Computed values

Calculations on tetragonal AsGeRh₄V₂ [P4/mmm, No. 123] with GGA-PBE yield a net spin moment of 0.0 μ_B/atom. With GGA-PBE, we obtain for cubic Gd₂Pd₃RhSn₂ [Pn3̄m, No. 224] a net spin moment of 0.0 μ_B/atom. Calculations on tetragonal NiO₂Rb₂ [I4/mmm, No. 139] with r²SCAN+rVV10 yield a net spin moment of 0.0 μ_B/atom. With GGA-PBE, we obtain for cubic CaSe₂ [Pa3̄, No. 205] a net spin moment of 0.0 μ_B/atom. Calculations on monoclinic CoO₆Sr₂Te [P2₁/c, No. 14] with r²SCAN yield a net spin moment of 0.0 μ_B/atom. Calculations on cubic CoCu₆O₈ [Fm3̄m, No. 225] with r²SCAN yield a net spin moment of 0.0 μ_B/atom. With r²SCAN+D4, we obtain for wurtzite-derived CdGeN₂ a net spin moment of 0.0 μ_B/atom. Calculations on tetragonal BIr₆Lu₂ [P4/mmm, No. 123] with r²SCAN yield a net spin moment of 0.0 μ_B/atom. With r²SCAN, we obtain for orthorhombic Ca₂Cu₂In [Immm, No. 71] a net spin moment of 0.0 μ_B/atom. Calculations on tetragonal ErPdPt₂ [P4/mmm, No. 123] with r²SCAN (remark: 4f moments left out) yield a net spin moment of 0.0 μ_B/atom. With r²SCAN, we obtain for cubic O₃RbTa [Pm3̄m, No. 221] a net spin moment of 0.0 μ_B/atom. Calculations on K3GaF6 [Fm-3m] with r²SCAN+rVV10 yield a net spin moment of 0.0 μ_B/atom.